crystal  space group  theory  remark  bulk elastic modulus [GPa]
cubic Cu7Rh  Fm-3m  PBEsol  -  179
cubic Y4NO3  Pm-3m  PBEsol  -  169
cubic TlSc3  Pm-3m  r²SCAN  -  64
orthorhombic Ce3CaSe4  Cmmm  PBEsol  -  67
rhombohedral HgAsP  R3m  HSE06  doubtful: it relaxed to a cell whose proportions differ from the given one's by over 8%  19
PbCuF4  C2/m  SevenNet-0 (machine-learned potential)  -  40
Mg3Y3AuSi2  P-62m  r²SCAN  -  79
SrMg2Ag2  I4/mmm  PBEsol  -  45